Simulation summary

DFT (PBEsol) gives GdPd2SiGe (space group Cmcm) an energy of mixing from GdPd2Si2 and GdPd2Ge2 in the I4/mmm structure of -3.160 meV/atom, a Poisson's ratio (Hill average) of 0.333, a longitudinal speed of sound in a polycrystal of 4.676 km/s, a transverse speed of sound in a polycrystal of 2.342 km/s and an elastic Debye temperature of 302.0 K.